DFT results

[r2SCAN] low-density amorphous InGaZnO₄ (5.24 g/cm³), Zn atom (bonded to 4 O; 3.47 Å from the defect) at an O vacancy holding one H (charge -1; as H on metal; the missing O was bonded to 2 Ga and 2 Zn; nearest metals Ga at 1.8 Å, Zn at 2.5 Å, Ga at 2.9 Å, In at 3.3 Å and Zn at 3.5 Å) (remark: not checked against measurements; a learned potential made the glass; it may ionize in a larger cell; metals trap two of the electrons, and in HSE06 such forms are almost never as stable as charge +1; includes a lasting rearrangement of the glass; without the cell's charged background, about 0.2 eV higher per unit of positive charge; with the core hole its sign may differ): Zn 1s binding energy shift in the initial-state approximation, relative to the Zn mean in the pristine film = 0.04 eV, initial-state Zn 1s core-level binding energy shift relative to the same atom in the defect-free structure = 0.00 eV